Computed values

When the (110) face of LaSb3O9 (space group Cmcm) (terminated by half a plane of O over half a plane of Sb, half a plane of O and 2 O) is calculated with r2SCAN meta-GGA, the displacement of surface oxygen atoms away from the middle of the slab is 0.34 angstrom.

We ran r2SCAN meta-GGA on the (110) surface of Ca7Ni4Sn13 (space group P4/m) (ending in half a plane of Ca3Sn over Sn) and found that its displacement of surface tin atoms away from the middle of the slab is -0.29 angstrom.

We ran r2SCAN meta-GGA on the (11-1) face of monostrontium ruthenate (space group P2_1/m) (terminated by O over O and Ru) and found that its displacement of surface oxygen atoms away from the middle of the slab is -0.25 angstrom.

When the (001) face of gallium aluminum oxide Ga3AlO6 (space group P-1) (terminated by 2 O over GaAl) is calculated with r2SCAN meta-GGA, the displacement of surface oxygen atoms away from the middle of the slab is -0.14 angstrom.